* an interstitial O2 molecule in amorphous In-Ga oxide (In:Ga = 1:5), at a site beside a void where it rests at charge 0 as a triplet O2 molecule, with O bonded to no metal, and O bonded to no metal, Fermi level at the conduction band minimum, against O2 gas: r²SCAN (remark: a learned potential made the glass; not checked against measurements, and a related check on crystals missed; without dispersion; one site in one model) E_f (q = 0) 0.74 eV, E_f (q = -1) 0.14 eV, E_f (q = -2) -0.26 eV
* gas-phase reaction Al(acac)3 + HF → AlF(acac)2 + Hacac, acac: acetylacetonato: ωB97M(2)//PBE0-D3(BJ) (remark: not checked against measurements) molar enthalpy of reaction, Δ_rH_m, at 298 K 20.5 kJ mol⁻¹